DFT results

formula & system & method & remark & result \\
\hline
an interstitial O2 molecule in amorphous InGaZnO4 (cooled at 270 K/ps) & mean over sites beside voids & HISS & a learned potential made the glass; not checked against measurements, and a related check on crystals missed & effective correlation energy U 0.54 eV \\
a-In-Ga-O (In:Ga = 1:1) containing an O_i defect & at a site where it rests at charge 0 as a peroxide ion, with O bonded to Ga at 1.93 Å, Ga at 1.94 Å, and O bonded to Ga at 1.98 Å, In at 2.15 Å & hybrid DFT (HSE06) & a learned potential made the glass; not checked against measurements, and a related check on crystals missed; a single hole may be bound too weakly; one site in one model; includes a lasting rearrangement of the glass & effective correlation energy U -0.24 eV \\
structural model 2 of the Si(001)/SiO$_{2}$ interface & Si dangling bond (backed by three Si, a model of the Pb1 centre) near the interface, 1.1 Å into the Si from interface 2 & HISS & one site in one model; the same calculation in HSE06 failed its lab check & effective correlation energy U (charge 0) 1.31 eV \\
O_i defect in amorphous In-Ga-Zn oxide, cation ratio In:Ga:Zn = 2:3:1 & at a site where it rests at charge 0 as a peroxide ion, with O bonded to Ga at 1.94 Å, In at 2.12 Å, and O bonded to Ga at 2.00 Å, In at 2.61 Å & HSE06 (relaxed in HSE06) & a learned potential made the glass; not checked against measurements, and a related check on crystals missed; one site in one model; includes a lasting rearrangement of the glass & effective correlation energy U -0.45 eV \\
V_Si near the interface of a pseudomorphic Si$_{0.5}$Ge$_{0.5}$ epilayer on Si(001) & 4.9 Å into the Si0.5Ge0.5 from interface 1, at a site bonded to 2 Ge + 2 Si & DFT (r2SCAN) & one site in one model; the same calculation in HSE06 missed its lab check & effective correlation energy U (charge -1) 0.24 eV \\
interstitial H near the interface of nitrided SiO2 on 4H-SiC(11-20) & 3.8 Å into the 4H-SiC from interface 2, bonded to 1 C + 1 Si at charge +1, bonded to 3 Si at charge -1 & hybrid DFT (HSE06) & one site in one model; this method missed its lab check & effective correlation energy U (charge 0) -1.28 eV \\
interstitial O$_{2}$ molecule in amorphous In-Ga-Zn oxide (In:Ga:Zn = 1:1:2) & at a site beside a void where it rests at charge 0 as a triplet O2 molecule, with O bonded to no metal, and O bonded to no metal & hybrid DFT (HSE06) & a learned potential made the glass; not checked against measurements, and a related check on crystals missed; one site in one model & effective correlation energy U 0.50 eV \\
peroxide O-O dimer (self-trapped holes, defect charge +2) in amorphous Ga-Zn-O (5:1 Ga:Zn) & on atoms within a few Å of an O site at the top of the valence band, originally bonded to Zn at 1.89 Å, Ga at 1.90 Å, Zn at 1.95 Å & hybrid DFT (HSE06) & a learned potential made the glass; not checked against measurements, and a related check on crystals missed; a single hole may be bound too weakly; one site in one model & effective correlation energy U -0.67 eV \\
O interstitial near the SiO$_{2}$/Si$_{3}$N$_{4}$ interface & 5.5 Å into the amorphous SiO2 from interface 1, bonded to 2 Si at charge 0, bonded to 2 Si at charge -2 & hybrid DFT (HSE06) & one site in one model; the defect moves or rebonds away from this site; not converged with the cell's size; its depth differs with its charge; this method missed its lab check & effective correlation energy U (charge -1) -0.12 eV \\
N on O's site in amorphous In-Ga-Zn oxide (In:Ga:Zn = 1:2:1) & at an O site originally bonded to Ga at 1.82 Å, Ga at 1.85 Å, Ga at 2.09 Å & HSE06 (relaxed in HSE06) & a learned potential made the glass; not checked against measurements, and a related check on crystals missed; one site in one model; includes a lasting rearrangement of the glass & effective correlation energy U -0.73 eV \\
amorphous indium zinc oxide (2:1 In:Zn) with one O replaced by N & at an O site originally bonded to Zn at 1.96 Å, Zn at 2.04 Å, In at 2.13 Å, In at 2.20 Å & DFT (r2SCAN) & a learned potential made the glass; not checked against measurements, and a related check on crystals missed; a single hole may be bound too weakly; one site in one model & effective correlation energy U 0.41 eV \\
interstitial hydrogen near the Si$_{4}$O$_{5}$N$_{2}$/Si(001) heterointerface & 4.3 Å into the amorphous Si4O5N2 from interface 1, bonded to 1 N at charge +1, bonded to 1 Si at charge -1 & TASK & one site in one model; the same calculation in HSE06 missed its lab check & effective correlation energy U (charge 0) -1.82 eV \\
interstitial O$_{2}$ molecule in amorphous In-Ga-Zn oxide (In:Ga:Zn = 5:1:6) & at a site beside a void where it rests at charge 0 as a triplet O2 molecule, with O bonded to no metal, and O bonded to no metal & HSE06 (relaxed in HSE06) & a learned potential made the glass; not checked against measurements, and a related check on crystals missed; one site in one model & effective correlation energy U 0.93 eV \\
interstitial O in amorphous In-Ga-Zn oxide (In:Ga:Zn = 10:1:1) & at a site where it rests at charge 0 as a peroxide ion, with O bonded to Ga at 1.87 Å, In at 2.24 Å, and O bonded to In at 2.21 Å, In at 2.30 Å & HISS & a learned potential made the glass; not checked against measurements, and a related check on crystals missed; a single hole may be bound too weakly; one site in one model & effective correlation energy U -1.40 eV \\
amorphous indium gallium oxide (2:1 In:Ga) with one O replaced by N & mean over 3 sites with 1 In + 2 Ga around the replaced O & hybrid DFT (HSE06) & a learned potential made the glass; not checked against measurements, and a related check on crystals missed; a single hole may be bound too weakly & effective correlation energy U -0.54 eV \\
a Si vacancy near the interface of SiO2 on Si0.75Ge0.25(001) strained to Si & 4.8 Å into the Si0.75Ge0.25 from interface 2, at a site bonded to 1 Ge + 3 Si & HISS & one site in one model; a nearby site is lower; a lower state of another sort isn't counted; includes a wider rearrangement of the stack; the same calculation in HSE06 missed its lab check & effective correlation energy U (charge -1) 0.60 eV \\
an N vacancy near the interface of Si3N4 on the polar faces of Al0.25Ga0.75N & 0.8 Å into the Al0.25Ga0.75N from interface 2, the N face, (000-1), of Al0.25Ga0.75N against Si3N4, at a site bonded to 3 Ga + 1 Si & TASK & one site in one model; not converged with the cell's size; the same calculation in HSE06 missed its lab check & effective correlation energy U (charge -2) 0.23 eV \\
interstitial O near the a-HfO$_{2}$/a-InGaZn$_{4}$O$_{7}$ interface & 7.1 Å into the amorphous InGaZn4O7 from interface 1, bonded to 1 In + 1 O + 1 Zn at charge 0, bonded to 1 Ga + 1 In + 1 Zn at charge -2 & TASK & one site in one model; the defect moves or rebonds away from this site; not converged with the cell's size; the same calculation in HSE06 missed its lab check & effective correlation energy U (charge -1) -0.45 eV \\
O_i defect in amorphous In-Ga-Zn oxide, cation ratio In:Ga:Zn = 1:3:6 & at a site where it rests at charge 0 as a peroxide ion, with O bonded to Zn at 2.04 Å, In at 2.27 Å, Zn at 2.34 Å, and O bonded to Zn at 1.99 Å, Zn at 2.12 Å & DD-PBE0 & a learned potential made the glass; not checked against measurements, and a related check on crystals missed; a single hole may be bound too weakly; one site in one model & effective correlation energy U -0.43 eV \\
peroxide O-O bond arising from self-trapping of holes (net charge +2) in amorphous In-Ga-Zn-O with [In]:[Ga]:[Zn] = 4:2:3 & on atoms within a few Å of an O site at the top of the valence band, originally bonded to Zn at 1.90 Å, In at 2.04 Å, In at 2.17 Å & DD-PBE0 & a learned potential made the glass; not checked against measurements, and a related check on crystals missed; a single hole may be bound too weakly; one site in one model & effective correlation energy U -0.83 eV \\
N_O defect in a-In-Ga-Zn-O with a cation ratio of In:Ga:Zn = 2:2:1 & mean over 3 sites with 2 In + 1 Ga around the replaced O & hybrid DFT (HSE06) & a learned potential made the glass; not checked against measurements, and a related check on crystals missed; a single hole may be bound too weakly & effective correlation energy U 0.13 eV \\
an O vacancy near the interface of amorphous HfO2 on amorphous Al2O3 & 4.1 Å into the amorphous HfO2 from interface 2, at a site bonded to 3 Hf & HISS & one site in one model; a lower structure may be missing; the same calculation in HSE06 missed its lab check & effective correlation energy U (charge +1) 0.09 eV \\
an O vacancy near the interface of amorphous Al2O3 on amorphous InGaZnO4 & 2.5 Å into the amorphous InGaZnO4 from interface 2, at a site bonded to 1 Ga + 2 In + 1 Zn & DFT (r2SCAN) & one site in one model; a nearby site is lower; a lower state of another sort isn't counted; not converged with the cell's size; a lower structure may be missing; the same calculation in HSE06 missed its lab check & effective correlation energy U (charge +1) -1.72 eV \\
N_O defect in a-In-Ga-Zn-O with a cation ratio of In:Ga:Zn = 2:1:2 & at an O site originally bonded to Zn at 1.96 Å, In at 2.10 Å, In at 2.18 Å, In at 2.33 Å & DFT (r2SCAN) & a learned potential made the glass; not checked against measurements, and a related check on crystals missed; a single hole may be bound too weakly; one site in one model; may include the glass's own relaxation; includes a lasting rearrangement of the glass & effective correlation energy U -0.17 eV \\